amorphous phase of As2Se3, reaction As-Se + HCl → As-Cl + H-Se of one molecule with one As-Se bond, at one 2.42 Å bond picked as typical, with the attacked As bonded to 3 Se, and the leaving Se to 2 As at an angle of 100° to the bond by transition-state theory on r2SCAN+rVV10 (remark: not checked against measurements; a learned potential made the glass; a higher saddle may lie on the way; no tunnelling or back reaction) -> log10 of the prefactor in s⁻¹ (including the zero-point term, 25 °C) 12.7, log10 of the rate constant in s⁻¹ (once the molecule is beside the bond, 400 °C) 9.8, log10 of the rate per bond in s⁻¹ (in equilibrium with the gas at 1 bar, 400 °C) -4.0, log10 of the prefactor in s⁻¹ (including the zero-point term, 400 °C) 12.7, log10 of the rate constant in s⁻¹ (once the molecule is beside the bond, 900 °C) 11.1, log10 of the rate per bond in s⁻¹ (in equilibrium with the gas at 1 bar, 900 °C) 0.0
amorphous In-Zn oxide (In:Zn = 1:5), In atom (bonded to 6 O at 2.16 to 2.24 Å), defect-free, quenched sample 3 by LAK on r2SCAN geometries (remark: such values missed their lab check, which had only other elements; a learned potential made the glass) -> quadrupole coupling C_Q of ¹¹⁵In 173 MHz
CH3OH* dissociation to CH3O* + H* on F/Ru(0001) with 11.8 F atoms/nm², 1.02 nm² cell by harmonic transition-state theory on optB88-vdW//rev-vdW-DF2 (remark: the same calculation in rev-vdW-DF2 missed its lab check on clean surfaces' barriers; the barrier may be too high, as the path starts above the reactants' lowest state) -> log10 of the forward rate constant in s⁻¹ (200 °C) -6.7, log10 of the forward rate constant in s⁻¹ (300 °C) -3.1, log10 of the forward rate constant in s⁻¹ (400 °C) -0.5, log10 of the backward rate constant in s⁻¹ (300 °C, per site at unit coverages) 5.1, log10 of the reaction probability per collision from the gas (300 °C, if the layer doesn't block it) -7.7
amorphous Ga-Zn oxide (Ga:Zn = 1:2), O atom (bonded to 4 Zn; 3.01 Å from the defect) at an O vacancy (charge +2; the missing O was bonded to 1 Ga and 3 Zn; nearest metals Zn at 2.1 Å, Ga at 2.3 Å, Zn at 2.5 Å, Zn at 2.7 Å and Zn at 2.9 Å) by LAK on r2SCAN geometries (remark: such values missed their lab check; a learned potential made the glass; includes a lasting rearrangement of the glass) -> quadrupole coupling C_Q of ¹⁷O -1.74 MHz
rearranged form of amorphous Al2O3 with F, one impact of a neutral 15 eV Ar atom, incident along the normal, on a line that passes 1.32 Å from F 0.7 Å above the top and 1.45 Å from Al 0.5 Å below the top, slab at 0 K, at the moment of the greatest force on the projectile by PBEsol on r2SCAN geometries (remark: not checked against measurements; one trajectory, not a mean; a learned potential made the glass) -> potential energy (relative to the slab at rest and the projectile far away) 5.10 eV
Ta at the coincidence interface of Rh(111) with bcc Ta(110), one solute atom per 0.75 nm², matched at 6:5 surface cells, rotated by 19.5°, Ta strained by -0.4% and -2.4% by PBEsol (remark: not checked against measurements; an idealized interface, with no sites tried inside the Ta) -> segregation energy from a substitutional site in bulk Rh (negative if bound) (most stable site) 0.02 eV
Ge(100)-(2×1), with one H on each dimer atom, etch step (*Ge)2(*GeH)GeF + F2(g) → (*Ge)(*GeH)GeF2 + *GeF (F2 breaking the Ge-Ge back bond), 1.28 nm² cell by r2SCAN+rVV10 -> zero-point correction to the reaction energy (from the separated reactants to the product) 0.05 eV
α-Ga2O3:Zr (R-3c) with 1.56% of Ga replaced by Zr (6.5 × 10^20 cm^-3), periodic array of neutral dopants, at the undoped r2SCAN lattice, no spin-orbit coupling by r2SCAN (remark: not checked against measurements) -> Fermi level above the conduction band edge 0.867 eV